Relaxed structures from a DFT study of these cases:
- solid Co(C9H18N)4 (C9H18N has SMILES CC(C)(C)C(=[N-])C(C)(C)C); molecular crystal
- gaseous Co(C9H18N)4 (C9H18N has SMILES CC(C)(C)C(=[N-])C(C)(C)C)

They can include metastable forms, forms that only their symmetry keeps from distorting, and reference structures, such as a clean host or a free molecule. Many lattices were held, and may come from another functional.

The crystal (Co(C9H18N)4, net moment 6 μB), relaxed in rev-vdW-DF2 with the lattice free:
{"group": "P-1", "cell": {"a": 11.279, "b": 11.492, "c": 16.239, "alpha": 70.53, "beta": 77.63, "gamma": 72.96}, "sites": [["C", "2i", 0.0028, 0.424, 0.753], ["C", "2i", 0.0048, 0.0391, 0.8279], ["C", "2i", 0.0163, 0.6361, 0.6426], ["C", "2i", 0.0317, 0.0427, 0.2161], ["C", "2i", 0.0367, 0.1602, 0.4798], ["C", "2i", 0.0544, 0.2256, 0.0562], ["C", "2i", 0.0587, 0.7113, 0.5462], ["C", "2i", 0.062, 0.6388, 0.481], ["C", "2i", 0.0804, 0.1609, 0.1536], ["C", "2i", 0.083, 0.906, 0.7235], ["C", "2i", 0.087, 0.7213, 0.9484], ["C", "2i", 0.0941, 0.5053, 0.6958], ["C", "2i", 0.1082, 0.1322, 0.0002], ["C", "2i", 0.1178, 0.3374, 0.0157], ["C", "2i", 0.1356, 0.9553, 0.2721], ["C", "2i", 0.1608, 0.5358, 0.7568], ["C", "2i", 0.1876, 0.7383, 0.5377], ["C", "2i", 0.1914, 0.4242, 0.6423], ["C", "2i", 0.3183, 0.3478, 0.4083], ["C", "2i", 0.3272, 0.6806, 0.1746], ["C", "2i", 0.3571, 0.539, 0.081], ["C", "2i", 0.3659, 0.4405, 0.2441], ["C", "2i", 0.3689, 0.0752, 0.652], ["C", "2i", 0.3701, 0.8834, 0.8561], ["C", "2i", 0.3989, 0.5499, 0.1617], ["C", "2i", 0.4121, 0.9788, 0.4195], ["C", "2i", 0.4139, 0.0876, 0.8537], ["C", "2i", 0.4144, 0.4047, 0.3349], ["C", "2i", 0.4358, 0.5149, 0.3588], ["C", "2i", 0.4396, 0.1191, 0.0891], ["C", "2i", 0.4515, 0.0412, 0.2528], ["C", "2i", 0.4596, 0.4581, 0.8587], ["C", "2i", 0.4623, 0.6984, 0.6673], ["C", "2i", 0.4726, 0.9554, 0.8404], ["C", "2i", 0.4732, 0.809, 0.3459], ["C", "2i", 0.4936, 0.9387, 0.3399], ["Co", "2i", 0.2188, 0.2569, 0.2484], ["H", "2i", 0.0049, 0.1051, 0.5466], ["H", "2i", 0.0284, 0.3848, 0.5111], ["H", "2i", 0.0415, 0.1148, 0.7753], ["H", "2i", 0.047, 0.104, 0.4344], ["H", "2i", 0.0484, 0.0678, 0.0091], ["H", "2i", 0.049, 0.5971, 0.2887], ["H", "2i", 0.0554, 0.3329, 0.793], ["H", "2i", 0.0568, 0.8508, 0.6894], ["H", "2i", 0.0661, 0.5268, 0.203], ["H", "2i", 0.0761, 0.9137, 0.1335], ["H", "2i", 0.0784, 0.986, 0.8705], ["H", "2i", 0.0785, 0.6997, 0.413], ["H", "2i", 0.0868, 0.4059, 0.0543], ["H", "2i", 0.0921, 0.5897, 0.7984], ["H", "2i", 0.0938, 0.3869, 0.9483], ["H", "2i", 0.1028, 0.6777, 0.018], ["H", "2i", 0.1049, 0.8701, 0.3162], ["H", "2i", 0.1173, 0.1865, 0.9298], ["H", "2i", 0.1178, 0.9854, 0.6739], ["H", "2i", 0.1262, 0.647, 0.9145], ["H", "2i", 0.1297, 0.1732, 0.4796], ["H", "2i", 0.1362, 0.5509, 0.4887], ["H", "2i", 0.1401, 0.795, 0.9196], ["H", "2i", 0.1475, 0.3902, 0.6033], ["H", "2i", 0.1596, 0.0041, 0.3118], ["H", "2i", 0.1602, 0.8433, 0.7611], ["H", "2i", 0.1862, 0.7951, 0.5809], ["H", "2i", 0.202, 0.0741, 0.0157], ["H", "2i", 0.2122, 0.7938, 0.4693], ["H", "2i", 0.2122, 0.4469, 0.7999], ["H", "2i", 0.2203, 0.3042, 0.0123], ["H", "2i", 0.2212, 0.9237, 0.2296], ["H", "2i", 0.2261, 0.6863, 0.1917], ["H", "2i", 0.2267, 0.4166, 0.408], ["H", "2i", 0.2283, 0.593, 0.7187], ["H", "2i", 0.2415, 0.3392, 0.6892], ["H", "2i", 0.2562, 0.545, 0.091], ["H", "2i", 0.2623, 0.4724, 0.5982], ["H", "2i", 0.263, 0.6514, 0.5529], ["H", "2i", 0.2996, 0.9326, 0.8106], ["H", "2i", 0.3025, 0.1096, 0.7041], ["H", "2i", 0.3045, 0.2618, 0.4002], ["H", "2i", 0.3123, 0.9885, 0.4186], ["H", "2i", 0.3215, 0.8734, 0.924], ["H", "2i", 0.341, 0.7558, 0.1124], ["H", "2i", 0.3412, 0.1458, 0.8112], ["H", "2i", 0.3455, 0.1445, 0.5883], ["H", "2i", 0.3482, 0.5874, 0.3652], ["H", "2i", 0.3505, 0.3241, 0.4728], ["H", "2i", 0.3531, 0.9844, 0.6533], ["H", "2i", 0.3591, 0.702, 0.2261], ["H", "2i", 0.3624, 0.0737, 0.0977], ["H", "2i", 0.3695, 0.0756, 0.9224], ["H", "2i", 0.3766, 0.819, 0.3361], ["H", "2i", 0.3781, 0.6167, 0.0226], ["H", "2i", 0.389, 0.6625, 0.7179], ["H", "2i", 0.3975, 0.217, 0.0923], ["H", "2i", 0.4059, 0.4477, 0.0677], ["H", "2i", 0.4067, 0.5496, 0.8705], ["H", "2i", 0.4119, 0.7872, 0.8488], ["H", "2i", 0.4214, 0.446, 0.8061], ["H", "2i", 0.4227, 0.0702, 0.4208], ["H", "2i", 0.427, 0.7326, 0.6029], ["H", "2i", 0.4411, 0.9062, 0.4806], ["H", "2i", 0.4416, 0.382, 0.9193], ["H", "2i", 0.4625, 0.2358, 0.702], ["H", "2i", 0.4709, 0.4767, 0.4235], ["H", "2i", 0.4782, 0.7794, 0.6816], ["H", "2i", 0.4854, 0.141, 0.8429], ["H", "2i", 0.4881, 0.7432, 0.4123], ["H", "2i", 0.4929, 0.1221, 0.0232], ["H", "2i", 0.4947, 0.4381, 0.6882], ["N", "2i", 0.0837, 0.3126, 0.3181], ["N", "2i", 0.1389, 0.2104, 0.1853], ["N", "2i", 0.3013, 0.3742, 0.2348], ["N", "2i", 0.3528, 0.1259, 0.2595]]}

A free molecule (36 C, 1 Co, 72 H and 4 N atoms, net moment 3 μB), relaxed in rev-vdW-DF2:
113
pbc="F F F"
H -3.932 -3.073 1.132
H -2.199 -2.647 1.022
H -3.372 -1.869 -0.061
H -5.124 -0.293 0.851
H -5.232 0.06 2.595
H -5.586 -1.571 1.996
H -3.85 -2.689 3.485
H -3.54 -1.102 4.22
H -2.19 -2.048 3.544
H -4.534 1.914 1.497
H -3.104 2.31 0.508
H -3.53 3.323 1.916
H -0.771 2.23 1.498
H -0.509 1.516 3.099
H -1.313 3.107 2.959
H -3.191 2.456 4.239
H -2.475 0.86 4.551
H -4.15 0.995 3.952
H -1.883 -1.187 -1.689
H -1.011 -0.919 -3.209
H -2.689 -1.536 -3.247
H -4.398 1.593 -2.141
H -3.752 0.382 -1.002
H -4.572 -0.142 -2.499
H -3.45 0.152 -4.717
H -1.811 0.823 -4.86
H -3.191 1.888 -4.481
H -2.738 4.84 -2.596
H -3.511 3.374 -3.225
H -3.411 3.645 -1.466
H -0.538 4.412 -3.801
H -1.295 3.001 -4.568
H 0.24 2.814 -3.684
H 0.325 3.383 -1.157
H -0.629 4.863 -1.461
H -1.186 3.659 -0.267
H 2.215 -0.556 5.132
H 2.636 1.168 5.088
H 1.054 0.626 4.477
H 4.685 -0.256 2.247
H 4.336 -1.181 3.73
H 4.76 0.537 3.836
H 3.33 2.319 3.117
H 1.714 2.039 2.407
H 3.17 1.617 1.484
H 0.614 -3.982 1.975
H 0.444 -2.638 0.807
H -0.273 -2.495 2.422
H 4.049 -2.521 1.926
H 2.959 -2.492 0.515
H 3.038 -3.939 1.558
H 1.195 -2.462 4.482
H 2.974 -2.466 4.348
H 2.044 -3.891 3.855
H 4.597 1.283 -3.377
H 4.367 -0.416 -3.819
H 3.091 0.779 -4.173
H 4.883 -0.986 -1.283
H 3.897 -0.2 -0.021
H 5.064 0.758 -0.974
H 3.388 2.41 -1.687
H 1.793 1.898 -2.312
H 2.21 1.596 -0.616
H 0.16 -2.775 -2.272
H 1.388 -3.407 -1.156
H 1.231 -4.11 -2.788
H 2.62 -1.343 -4.784
H 0.897 -1.392 -4.337
H 1.752 -2.891 -4.772
H 3.85 -3.095 -1.632
H 4.407 -2.252 -3.101
H 3.564 -3.806 -3.236
N -1.474 -0.203 0.999
N -0.807 1.099 -1.164
N 1.139 -0.217 1.367
N 1.142 -0.679 -1.203
C -2.439 0.017 1.777
C -1.559 1.552 -2.065
C 1.868 -0.732 2.254
C 2.13 -0.838 -1.966
C -3.221 -2.248 0.96
C -4.93 -0.695 1.858
C -3.246 -1.77 3.401
C -3.501 2.288 1.534
C -1.211 2.111 2.497
C -3.14 1.417 3.873
C -1.998 -0.851 -2.728
C -3.898 0.617 -2.067
C -2.755 0.898 -4.297
C -2.873 3.76 -2.42
C -0.732 3.332 -3.688
C -0.693 3.785 -1.242
C 2.121 0.362 4.539
C 4.208 -0.208 3.239
C 2.732 1.636 2.492
C 0.593 -2.885 1.866
C 3.064 -2.836 1.555
C 2.044 -2.788 3.862
C 3.851 0.473 -3.437
C 4.336 -0.07 -1.022
C 2.616 1.625 -1.635
C 1.182 -3.173 -2.21
C 1.857 -1.924 -4.253
C 3.595 -2.856 -2.677
C -3.465 -1.145 2.006
C -2.588 1.432 2.437
C -2.544 0.583 -2.807
C -1.487 3.09 -2.362
C 2.738 0.235 3.129
C 1.901 -2.293 2.413
C 3.231 0.277 -2.043
C 2.215 -2.179 -2.773
Co 0 0 0

A free molecule (36 C, 1 Co, 72 H and 4 N atoms, net moment 3 μB), relaxed in rev-vdW-DF2:
113
pbc="F F F"
H -5.191 3.258 0.444
H -4.72 2.078 -0.799
H -4.326 3.805 -1.003
H -2.622 4.91 0.651
H -1.742 3.884 1.811
H -3.473 4.227 2.052
H -4.199 1.957 2.191
H -2.492 1.427 2.157
H -3.666 0.703 1.039
H -3.489 2.624 -2.744
H -2.286 1.316 -2.895
H -2.108 2.813 -3.851
H 0.133 1.688 -2.216
H 0.589 3.15 -1.323
H 0.173 3.266 -3.059
H -1.446 4.954 -2.728
H -1.074 5.026 -0.992
H -2.763 4.873 -1.546
H -2.446 -1.203 0.593
H -1.892 -2.877 0.409
H -3.634 -2.539 0.631
H -4.277 -0.993 -2.704
H -3.693 -0.061 -1.3
H -4.923 -1.337 -1.081
H -4.282 -3.751 -1.291
H -2.605 -4.254 -1.588
H -3.578 -3.541 -2.902
H -2.722 -0.515 -4.422
H -2.052 -1.737 -5.526
H -3.262 -2.211 -4.32
H -0.33 -3.429 -4.72
H -1.54 -4.036 -3.571
H 0.066 -3.532 -2.987
H 0.827 -1.078 -3.325
H 0.199 -1.117 -4.998
H -0.35 0.141 -3.856
H 3.649 0.826 3.548
H 2.268 0.627 4.653
H 2.333 -0.303 3.131
H 1.491 3.956 3.086
H 3.148 3.426 3.481
H 1.82 3.093 4.604
H 0.052 1.582 4.189
H -0.029 0.541 2.736
H -0.337 2.281 2.589
H 4.399 2.345 -1.188
H 2.652 2.007 -1.356
H 3.734 0.764 -0.697
H 3.057 4.442 1.529
H 2.114 4.115 0.054
H 3.873 4.375 -0.047
H 4.867 1.088 1.537
H 4.622 2.574 2.49
H 5.466 2.649 0.933
H 2.187 -4.729 -0.506
H 3.908 -4.296 -0.585
H 3.193 -4.758 0.968
H 4.117 -2.457 1.899
H 3.646 -0.953 1.064
H 4.763 -2.104 0.279
H 3.409 -2.308 -1.761
H 1.639 -2.555 -1.675
H 2.342 -1.027 -1.113
H -0.987 -2.357 2.524
H 0.281 -1.607 3.515
H -0.399 -3.185 3.995
H 1.105 -5.316 1.391
H -0.438 -4.467 1.122
H -0.07 -5.174 2.714
H 1.777 -4.17 4.149
H 2.575 -2.651 3.684
H 2.966 -4.168 2.833
N -1.217 1.316 -0.044
N -0.767 -0.899 -1.348
N 1.326 1.049 0.595
N 0.657 -1.465 0.796
C -1.896 2.31 -0.41
C -1.578 -1.58 -2.028
C 2.083 1.715 1.349
C 1.391 -2.445 1.089
C -4.396 2.989 -0.271
C -2.703 4.023 1.29
C -3.372 1.639 1.535
C -2.419 2.409 -2.873
C -0.074 2.761 -2.11
C -1.73 4.555 -1.74
C -2.704 -2.178 0.16
C -4.013 -1.058 -1.639
C -3.357 -3.487 -1.829
C -2.392 -1.564 -4.491
C -0.738 -3.3 -3.703
C -0.064 -0.918 -3.946
C 2.562 0.67 3.591
C 2.088 3.148 3.536
C 0.274 1.528 3.11
C 3.534 1.845 -0.723
C 3.072 3.924 0.563
C 4.636 2.163 1.473
C 2.999 -4.216 0.033
C 3.87 -2.021 0.922
C 2.505 -2.112 -1.16
C -0.098 -2.567 3.134
C 0.368 -4.646 1.851
C 2.153 -3.589 3.29
C -3.09 2.749 0.507
C -1.547 3.028 -1.76
C -2.902 -2.094 -1.361
C -1.221 -1.844 -3.531
C 1.771 1.791 2.884
C 3.329 2.407 0.695
C 2.678 -2.726 0.237
C 0.982 -3.312 2.329
Co 0 0 0
